First-principles data

Y2Rh2ZnAl (space group Ibam) by r2SCAN => stiffness matrix element C11 127 GPa, stiffness matrix element C12 88.1 GPa, stiffness matrix element C13 88.4 GPa, stiffness matrix element C22 130 GPa, stiffness matrix element C23 86.0 GPa, stiffness matrix element C33 127 GPa
MgHgSe2 (space group Pmn2_1) by r²SCAN+rVV10 => stiffness matrix element C11 73.2 GPa, stiffness matrix element C12 44.6 GPa, stiffness matrix element C13 38.9 GPa, stiffness matrix element C22 67.8 GPa, stiffness matrix element C23 34.8 GPa, stiffness matrix element C33 81.7 GPa
C10H12CuN2O8S2 (space group P2_1/c) by r²SCAN+rVV10 => stiffness matrix element C44 11.7 GPa, stiffness matrix element C55 13.5 GPa, stiffness matrix element C66 6.7 GPa, stiffness matrix element C15 -6.4 GPa, stiffness matrix element C25 -0.5 GPa, stiffness matrix element C35 -14.6 GPa
Ti3GaC (space group Cmcm) by r2SCAN => stiffness matrix element C44 114 GPa, stiffness matrix element C55 122 GPa, stiffness matrix element C66 136 GPa
Ta6MnAl6 (space group R-3m) by r2SCAN => stiffness matrix element C11 338 GPa, stiffness matrix element C12 88.9 GPa, stiffness matrix element C13 90.2 GPa, stiffness matrix element C33 340 GPa, stiffness matrix element C44 102 GPa, stiffness matrix element C14 0.5 GPa
MgMn3CrO8 (space group Cm) by r²SCAN+U => stiffness matrix element C46 15.7 GPa
MnCo2Pt8 (space group C2/m) by r2SCAN => stiffness matrix element C44 125 GPa, stiffness matrix element C55 62.8 GPa, stiffness matrix element C66 112 GPa, stiffness matrix element C15 -9.7 GPa, stiffness matrix element C25 -2.5 GPa, stiffness matrix element C35 16.2 GPa
YAgO3 (space group Pbcm) by r2SCAN => stiffness matrix element C11 174 GPa, stiffness matrix element C12 96.1 GPa, stiffness matrix element C13 85.7 GPa, stiffness matrix element C22 137 GPa, stiffness matrix element C23 64.7 GPa, stiffness matrix element C33 334 GPa
Cu2CdGeTeSe3 (space group Cm) by r²SCAN+rVV10 => stiffness matrix element C44 32.6 GPa, stiffness matrix element C55 33.3 GPa, stiffness matrix element C66 14.7 GPa, stiffness matrix element C15 0.2 GPa, stiffness matrix element C25 0.3 GPa, stiffness matrix element C35 0.3 GPa
Au2AlTe3 (space group Cc) by r²SCAN+rVV10 => stiffness matrix element C44 8.0 GPa, stiffness matrix element C55 13.0 GPa, stiffness matrix element C66 16.3 GPa, stiffness matrix element C15 6.5 GPa, stiffness matrix element C25 -6.1 GPa, stiffness matrix element C35 -2.3 GPa
Sc4SnC2Sb (space group P-6m2) by r2SCAN => stiffness matrix element C11 197 GPa, stiffness matrix element C12 64.0 GPa, stiffness matrix element C13 52.7 GPa, stiffness matrix element C33 197 GPa, stiffness matrix element C44 60.4 GPa
C16H8Cl2N2O2S2 (space group P-1) by r²SCAN+rVV10 => stiffness matrix element C11 20.6 GPa, stiffness matrix element C12 12.3 GPa, stiffness matrix element C13 15.8 GPa, stiffness matrix element C22 62.8 GPa, stiffness matrix element C23 11.4 GPa, stiffness matrix element C33 22.5 GPa
C9H7ClF3NO4S (space group P-1) by r²SCAN+rVV10 => stiffness matrix element C24 -2.0 GPa, stiffness matrix element C25 -1.5 GPa, stiffness matrix element C26 0.9 GPa, stiffness matrix element C34 -2.6 GPa, stiffness matrix element C35 2.9 GPa, stiffness matrix element C36 1.9 GPa
LuNiGe2 (space group Cmcm) by r2SCAN => stiffness matrix element C44 56.6 GPa, stiffness matrix element C55 52.6 GPa, stiffness matrix element C66 30.8 GPa
MgZr3C (space group Cmcm) by r2SCAN => stiffness matrix element C11 228 GPa, stiffness matrix element C12 63.8 GPa, stiffness matrix element C13 55.2 GPa, stiffness matrix element C22 131 GPa, stiffness matrix element C23 61.8 GPa, stiffness matrix element C33 201 GPa
YP5 (space group P2_1/m) by r2SCAN => stiffness matrix element C44 40.7 GPa, stiffness matrix element C55 43.9 GPa, stiffness matrix element C66 44.0 GPa, stiffness matrix element C15 -16.1 GPa, stiffness matrix element C25 0.6 GPa, stiffness matrix element C35 -13.3 GPa
Ca2Pd3PtGa4 (space group P-4m2) by r2SCAN => stiffness matrix element C11 110 GPa, stiffness matrix element C12 80.9 GPa, stiffness matrix element C13 97.4 GPa, stiffness matrix element C33 135 GPa, stiffness matrix element C44 34.3 GPa, stiffness matrix element C66 30.2 GPa
SrHo2O4 (space group Pnma) by r2SCAN => stiffness matrix element C11 180 GPa, stiffness matrix element C12 75.7 GPa, stiffness matrix element C13 64.5 GPa, stiffness matrix element C22 292 GPa, stiffness matrix element C23 92.1 GPa, stiffness matrix element C33 238 GPa
Y6C3OS2 (space group C2/m) by r2SCAN => stiffness matrix element C46 6.9 GPa
La8CuZn2 (space group C2/m) by r2SCAN => stiffness matrix element C11 49.9 GPa, stiffness matrix element C12 28.5 GPa, stiffness matrix element C13 27.6 GPa, stiffness matrix element C22 50.3 GPa, stiffness matrix element C23 25.3 GPa, stiffness matrix element C33 53.1 GPa
Ca2LaAgTe4 (space group P2/m) by r²SCAN+rVV10 => stiffness matrix element C11 69.4 GPa, stiffness matrix element C12 27.8 GPa, stiffness matrix element C13 36.8 GPa, stiffness matrix element C22 77.2 GPa, stiffness matrix element C23 32.5 GPa, stiffness matrix element C33 69.8 GPa
CdSnSCl2 (space group Cmcm) by r²SCAN+rVV10 => stiffness matrix element C44 17.3 GPa, stiffness matrix element C55 21.6 GPa, stiffness matrix element C66 23.3 GPa
Ti3Ni4Bi2Sb2 (space group I-42m) by r2SCAN => stiffness matrix element C11 200 GPa, stiffness matrix element C12 79.3 GPa, stiffness matrix element C13 75.4 GPa, stiffness matrix element C33 191 GPa, stiffness matrix element C44 61.0 GPa, stiffness matrix element C66 66.5 GPa
Ti4CoNiAs2 (space group Pm) by r2SCAN => stiffness matrix element C44 109 GPa, stiffness matrix element C55 75.7 GPa, stiffness matrix element C66 103 GPa, stiffness matrix element C15 -17.5 GPa, stiffness matrix element C25 6.5 GPa, stiffness matrix element C35 -17.7 GPa